Computed values

HSE06+D3 predicts that C10H6Br2N2O4 [P-1, no. 2] (at a pressure of 2 GPa) has a cell volume per atom of 11.1 Å³ per atom. MS2 predicts that Ti6ZnGa [Pm-3, no. 200] ((001)-plane biaxial strain: +4.5%) has an electronic DOS in a window of about ±0.2 eV centered on the Fermi energy of 1.058 states/eV per atom. DFT-r2SCAN gives SrPb2SnTe3S [Pm, no. 6] an electron band mass of 0.34 m_0. HSE12s gives copper zinc tin sulfide [Pmc2_1, no. 26] a calculated bandgap energy of 0.99 eV. HSE03 gives Co2PtAl4 [Imm2] an electronic DOS in a window of about ±0.2 eV centered on the Fermi energy of 0.275 states/eV per atom. DFT-r2SCAN predicts that Gd2C [R-3m] (-1% uniaxial strain along [0001]) has an electronic DOS in a window of about ±0.2 eV centered on the Fermi energy of 0.438 states/eV per atom, a ⟨v_F⟩ of 3.385 10⁵ m/s, a spin polarization near E_F of 4.79 %, a max. atomic spin moment m_s of 7.181 Bohr magnetons, an energy relative to the unstrained structure of 0.533 meV atom⁻¹ and a tension-positive uniaxial stress of -0.613 GPa. DFT-HSE06 gives CoNi12Li3 [P4/mmm, no. 123] a formation enthalpy of -0.01 eV atom⁻¹. PBEsol+SOC gives RuFeP2 [P2_1/m, no. 11] ((001)-plane biaxial strain: +1%) a magnetic moment per atom of 0.06 μB per atom. DFT-r2SCAN predicts that Ti5C2N3 [Immm, no. 71] ((001)-plane biaxial strain: -1.5%) has a maximum first-shell Ti–neighbour separation r_max of 2.158 Å and a strain perpendicular to the (001) plane of 0.826 %. DFT-PBEsol predicts that TaVGe [Imma, no. 74] (uniaxial [100] strain of -0.8%) has an electronic DOS in a window of about ±0.2 eV centered on the Fermi energy of 0.716 states/eV per atom, an energy relative to the unstrained structure of 0.661 meV atom⁻¹ and a tension-positive uniaxial stress of -1.869 GPa. DFT-HSE06 predicts that Ti2TaOs [P4/mmm, no. 123] has an electronic DOS in a window of about ±0.2 eV centered on the Fermi energy of 0.638 states/eV per atom. r2SCAN+D4 gives C4H8N2O2Te [P-1, no. 2] an electron band mass of 3.01 m_0. MACE-MPA-0+D3(BJ) (machine-learned potential) gives Pb2BiTaO6 [C2/m, no. 12] a K_0 of 129 GPa. DFT-r2SCAN predicts that CdZn7O8 [P3m1, no. 156] (biaxially strained by +2% in the (11-20) plane, cell otherwise fixed) (remark: doubtful: two programs disagree under PBEsol) has an energy relative to the unstrained structure of 9.268 meV atom⁻¹. DFT-PBEsol gives Pt4Mn3Fe [I4/mmm, no. 139] (remark: not the ground state) a S-wave velocity of the polycrystalline material of 2.216 km/s and a Debye temperature from elastic wave velocities of 306.3 K. PET-OMat-S (machine-learned potential) gives AsNiO3 [Pnma, no. 62] (remark: not the ground state) a K_0 of 104 GPa.